We ran vdW-DF2 on Co(EtCp)2 adsorbed on bare Cu(111) (molecular adsorption, coverage 0.67 nm⁻²) (remark: the same calculation in r2SCAN+rVV10 missed its lab check) and found that its adsorption energy (negative if bound) is -1.09 eV.

We ran LC-ωPBE-D3(BJ)/SMD//B3LYP-D4 on Si–N bond scission by aqueous HF/HCl in the SiN_x model cluster Si(NH2)3-NHSiH3 (3 extra explicit H2O, [preassociated etchant] = 1 M, associative mechanism) (remark: this method missed its lab check) and found that its Gibbs energy of the reactant complex relative to the separated reactants (25 °C) is -44.1 kJ/mol, its Gibbs energy of the first transition state relative to the separated reactants (Si-F forms, 25 °C) is -29.0 kJ/mol, its Gibbs energy of the first intermediate relative to the separated reactants (adduct, 25 °C) is -121.2 kJ/mol, its Gibbs energy of the second transition state relative to the separated reactants (Si-O forms, 25 °C) is -60.7 kJ/mol, its Gibbs energy of the second intermediate relative to the separated reactants (adduct, 25 °C) is -74.6 kJ/mol and its Gibbs energy of the third transition state relative to the separated reactants (2 H transfers, 25 °C) is -75.0 kJ/mol.

When H on O's site in tetragonal BaTiO3 in P4mm (on the 1b site with 2 Ti neighbours at a mean 2.05 Å, in the growth that favours it most, with chemical potentials relative to the elements of -0.71 eV for H and -5.39 eV for O) is calculated with r²SCAN with HSE06 band edges + a polaron self-interaction correction (remark: the perfect host is probably unstable at 0 K; not checked against measurements), the formation energy with Fermi level at valence band top (charge 0) is -0.19 eV.

We ran vdW-DF2 on the CO adsorption complex on clean Rh(111) (molecular adsorption, coverage 1.01 nm⁻²) (remark: the same calculation in r2SCAN+rVV10 missed its lab check) and found that its adsorption energy (negative if bound) is -1.32 eV.

We ran r2SCAN meta-GGA on Ga_As at the Ga core of the 90° Shockley partial dislocation in cubic GaAs (gallium(III) arsenide) in F-43m, No. 216 (Burgers vector 1/6⟨112⟩, line along ⟨110⟩, glide plane (111), core structure: glide set, with the double-period reconstruction, one defect per 16.0 Å of line) (remark: this method missed its lab check in Si) and found that its binding energy to the dislocation (positive if they attract, Fermi level at mid-gap, charge 0 at the core and -1 in the bulk) is 1.18 eV, its binding energy to the dislocation (positive if they attract, charge +1) is 1.58 eV and its binding energy to the dislocation (positive if they attract, charge 0) is 1.45 eV.

When the surface reaction MoCl5_ads → MoCl4_ads + Cl_ads on Mo(110) with 8.0 × 10¹⁴ cm⁻² of preadsorbed Cl (in-plane cell area 1.12 nm²) is calculated with harmonic transition-state theory on rev-vdW-DF2 (remark: this method missed its lab check on clean surfaces' barriers; the barrier may be too high, as the path starts above the reactants' lowest state; the layer rearranges into a higher form than its reference, and a lower one may exist; the barrier may be too low, as DFT didn't follow the whole path; any barrier to entering the layer is left out), the log10 of the reaction probability per collision from the gas (300 °C, if the layer doesn't block it) is -0.4.

We ran HSE06 ΔSCF on a Si atom (bonded to 3 O at 1.60 to 1.64 Å and 1 Si at 2.42 Å; 1.2 Å from the defect's centre; 1.8 Å into the amorphous SiO2 from the interface) at an O vacancy (charge 0; 0.6 Å into the amorphous SiO2 from the interface) in a stack of SiO2 on Si(110) (remark: atoms' shifts narrowly missed their lab check; one small model of the interface; the frozen core made Si's shifts 12% too large in test molecules; includes this model's interface dipole) and found that its core-level Si 2p binding-energy shift (relative to the mean line inside the Si without the defect) is 2.60 eV.

When a C atom (in C4H8O; bonded to H, O and C, and to O of the surface) of reacted butanal (inserted into a surface Si-O bond) on dried amorphous SiO2, with strained, exposed Si and 1.4 free OH per nm² (coverage 0.69 per nm²) is calculated with r²SCAN on r²SCAN+rVV10 geometries (remark: one small patch, and a learned potential made the glass; the surface is metastable, as it has a lower form; other products may be lower), the Bader charge of C (ground state) is 1.03 e, the Bader charge of C (with the core hole, counting its charge) is -0.02 e and the adsorbate's gain of Bader electrons with the core hole (which overstates the charge transfer) is 0.62.

We ran rev-vdW-DF2 on CH3OH adsorbed on Si-terminated MnP-type RhSi(011) (axes b < a < c) (remark: this method missed its lab check on binding energies) and found that its harmonic free energy of adsorption at 10 Pa (200 °C) is 0.30 eV, its harmonic free energy of adsorption at 10 Pa (300 °C) is 0.54 eV and its harmonic free energy of adsorption at 10 Pa (400 °C) is 0.77 eV.

When a free-standing (110) film of 8 cation layers cut from polar orthorhombic (Pca21) HfO2 (polar axis c, 2×1 cell, bare) is calculated with r²SCAN+rVV10 (remark: not checked against measurements), the surface stress along the cell's 10.08 Å edge (positive if tensile) is -2.69 N/m, the surface stress perpendicular to the cell's 10.08 Å edge (positive if tensile) is 0.82 N/m and the magnitude of the shear surface stress along the cell's 10.08 Å edge is 0.01 N/m.

We ran ωB97X-D3(BJ) on gaseous SiBrI3 (name: bromotriiodosilane) and found that its Si-Br distance is 2.192 Å, its Si-I distance (center to ligand) is 2.395 Å, its Br-Si-I angle is 109 degrees and its I-Si-I angle is 110 degrees.

We ran B2GP-PLYP-D3(BJ)//ωB97X-D3(BJ) on the gas-phase dissociative electron attachment e⁻ + In(SiMe3)Cl2 → InCl2⁻ + SiMe3 (remark: not checked against measurements) and found that its thermochemical threshold energy at 0 K is -0.46 eV.